Simulation summary

At the r²SCAN level, Ca2Ga3Al5 (P-4m2) shows an imaginary dielectric function ε2 (interband only) at 0.5 eV of 27, an imaginary dielectric function ε2 (interband only) at 0.75 eV of 16, an imaginary dielectric function ε2 (interband only) at 1 eV of 15, an imaginary dielectric function ε2 (interband only) at 1.25 eV of 24, an imaginary dielectric function ε2 (interband only) at 1.5 eV of 25 and an imaginary dielectric function ε2 (interband only) at 2 eV of 34.